Computed values

With r2SCAN, we obtain for intermetallic Ca₅Zn₄ (P2₁/c) a resistivity–mean free path product along the worst axis of 24.8 ×10⁻¹⁶ Ω m².